Calculated properties

| compound | symmetry | system | theory | remark | result |
|---|---|---|---|---|---|
| Ca5ZnO6 | C2/m | Ga substituting for Zn, 1 in 4 | SOGGA | doubtful: it includes the strain energy of another functional's geometry | substitution energy E_sub 0.85 eV |
| trigonal RbNaHgF6 (11-20) surface | P312 | 8.8 Å thin film | DFT-PBEsol | - | electron affinity χ 7.58 eV |
| orthorhombic Ba2Ir3AgSn4 | C222 | - | optB86b-vdW | - | DOS within ~0.4 eV of EF 0.692 states/eV per atom |
| HfTi2VSe8 | P2/m | - | r2SCAN+D3(BJ) | - | DOS within ~0.4 eV of EF 0.331 states/eV per atom; electron spin polarization in an energy window around EF 58.44 %; maximum spin magnetic moment on a single atom 1.476 μB |
| Ca5CoO6 | C2/m | neutral H interstitial, 36-atom cell | SOGGA11 | - | total magnetization of the cell 8.001 μB; maximum spin magnetic moment on a single atom 2.507 μB |
| rhombohedral SmTlTe2 | R-3m | - | TM | - | DOS within ~0.2 eV of EF 1.361 states/eV per atom; Fermi-surface average of vF 1.352 10⁵ m/s; electron spin polarization in an energy window around EF 83.23 %; maximum spin magnetic moment on a single atom 5.228 μB |
| anti-CdI2-type tantalum hemicarbide | - | point defect Cr_Ta, 1 of 18 replaced | hybrid DFT (HSE06) | - | DOS within ~0.4 eV of EF 0.253 states/eV per atom |
| anti-ThCr2Si2-type La2BiO2 | - | - | hybrid DFT (HSE06) | - | DOS within ~0.4 eV of EF 0.145 states/eV per atom |
| monoclinic CdC4N2H4Cl2 | C2/m | point defect Br_Cl, 1 of 4 replaced | DD-r2SCANH | - | calculated largest energy gap near the Fermi level 5.319 eV; calculated HOMO-LUMO energy gap ΔEHL 5.319 eV |
| Ti4Rh3 | R-3 | neutral C interstitial, 28-atom cell, Rh-rich | hybrid DFT (HSE06) | doubtful: it includes the strain energy of another functional's geometry | formation energy -0.69 eV |
| orthorhombic Ta5Pd (100) surface | Cmmm | 4.6 Å thin film | EAM (force field) | - | γ_surf 1.78 J/m^2 |
| TlCdInBr6 | - | (11-20)-oriented slab, ca. 10 Å thick | DFT-PBEsol | - | length of lattice vector a 7.111 Å; b lattice parameter 12.15 Å; ⟨dNN⟩ 2.678 Å; separation of the outermost nuclei along the surface normal 10.65 Å |
| tetragonal Ca2AgIn5 | I4/mmm | neutral point defect In_i, pure-element reservoirs, 32-atom supercell | hybrid DFT (HSE06) | doubtful: it includes the strain energy of another functional's geometry | formation energy -0.54 eV |
| hexagonal IrB3 (11-20) surface | P6_3/mmc | 7.3 Å thin film | PET-OMat-S (machine-learned potential) | - | γ_surf 2.14 J/m^2 |
| monoclinic Ag5BiTe6 | C2/m | neutral point defect Ag_Te (site 2 of 2), pure-element reservoirs, 36-atom supercell | DFT (r2SCAN) | - | formation energy 0.57 eV |
| rhombohedral InGa5Al2As8 | R3m | point defect Pb_Al (site 1 of 2), 1 of 6 replaced | hybrid DFT (HSE06) | doubtful | calculated largest energy gap near the Fermi level 0.397 eV; total magnetization of the cell 1 μB |